Compound, Symmetry, System, Method, Remark, Result, expt.
rock-salt IK, -, -, DFT (PBEsol), -, hole eff. mass (directional harmonic avg.) 0.978 mₑ, -
intermetallic Ni2AgIn, P-6m2, "(0001) biaxial strain, ε = -1.5%", DFT (PBEsol), -, N(E) within ~0.4 eV of E_F 0.734 states/eV per atom; elastic strain energy 4.685 meV atom⁻¹; average in-plane stress (tensile positive) -2.998 GPa, -
MAB phase AlB2Mo2, Cmmm, -, DFT (PBEsol), without LO-TO splitting, highest phonon wavenumber at q = 0 (without LO–TO splitting) 769 1/cm, -
technetium oxide (TcO3), Pm-3m, -, DFT (PBEsol), -, Voigt-Reuss-Hill Poisson ratio ν_VRH 0.274; polycrystalline longitudinal sound velocity 9.153 km s⁻¹; S-wave velocity of the polycrystalline material 5.106 km s⁻¹; Debye temperature (elastic) 722.2 K, -
intermetallic YNi4Al, P-6m2, "(10-10) biaxial strain, ε = -1%", SevenNet-0 (machine-learned potential), -, volume 14.1 Å3/atom, -
molybdenum tungsten sulfide (Mo3WS8), -, two-dimensional (2D) nanosheet, revPBE, doubtful, work function φ 5.67 eV, -
SSe5Sn3, R3, "(0001)-plane biaxial strain: +1.5%, cell clamped out of plane", LAK, -, hole eff. mass (directional harmonic avg.) 0.616 mₑ, -
BrPZn2, -, two-dimensional (2D) nanosheet, PET-OMAD-S (machine-learned potential), -, average two-dimensional elastic modulus E_2D 53.03 N/m, -
GeSi, R-3m, -, DFT (PBE), -, calculated band gap E_g 0.37 eV, "Si0.5Ge0.5 (alloy, amorphous): optical gap = 1.43 eV (film, hydrogenated a-Si,Ge:H, about 50 at.% Ge, magnetron sputtered, Tauc plot)"
PbHg4S5, Imm2, -1% biaxial strain in the (100) plane, DFT (PBE), -, maximum first-shell S–neighbour separation r_max 2.876 Å; strain along the (100) plane normal 1.064 %, -
tungsten tantalum niobium carbide (WTaNbC3), P3m1, -, MACE-MPA-0 (machine-learned potential), without LO-TO splitting, highest phonon wavenumber at q = 0 (without LO–TO splitting) 593 1/cm, -
Hg2ZnSe3, C2, -, PBE+D3(BJ), -, ΔH_f -0.28 eV per atom, -
scandium indium oxide (ScInO3), I4/mcm, -, SevenNet-l3i5 (machine-learned potential), -, volume 13.0 Å3/atom, -
BrCsGeI2, Pmmm, "(001) biaxial strain, ε = -1%", DFT (PBE), doubtful, electron effective mass 0.20 mₑ, -
calcium zinc oxide (CaZn3O4), I-42m, -, PBE+D4, -, calculated band gap E_g 1.50 eV, -
wurtzite AsGa, -, "(0001) biaxial strain, ε = -1.5%", HSE06 hybrid DFT, -, calculated lowest direct band-gap energy E_dir 1.360 eV, unstrained AsGa (F-43m): band gap = 1.5 eV (300 K)
scandium tantalum oxide (ScTaO4), C2/c, -, DFT (PBE), -, Voigt–Reuss–Hill shear modulus 57.28 GPa; aggregate Young's modulus Y (VRH) 152.4 GPa; Voigt-Reuss-Hill Poisson ratio ν_VRH 0.331; polycrystalline longitudinal sound velocity 5.649 km s⁻¹; S-wave velocity of the polycrystalline material 2.842 km s⁻¹, -
SrLaPd4As4, C2/m, -, WC, -, N(E) within ~0.2 eV of E_F 0.383 states/eV per atom, -
strontium zirconium tin oxide (Sr2ZrSnO6), Fm-3m, -, HSE06 hybrid DFT, -, calculated lowest direct band-gap energy E_dir 5.859 eV, -
MoSe2, -, "sheet, -2% biaxial strain in its plane", DFT (PBEsol), -, minimum optical phonon frequency ω_min at the Γ point (imaginary modes negative) 169.8 1/cm, -
zirconium niobium nitride (Zr2Nb3N5), R-3m, at 20 GPa, DFT (PBE), -, volume 10.6 Å3/atom, -
rock-salt VC, Fm-3m, -, DFT (PBEsol), -, N(E) within ~0.2 eV of E_F 0.552 states/eV per atom; average band velocity magnitude at E_F 4.753 10⁵ m/s, -
cubic CsO4Cl, F-43m, -, DFT (PBE), doubtful, minimum optical phonon frequency ω_min at the Γ point (imaginary modes negative) 22.84 1/cm, -
lanthanum iron antimonide (LaFe4Sb12), Im-3, -, SevenNet-0 (machine-learned potential), -, volume 22.9 Å3/atom, -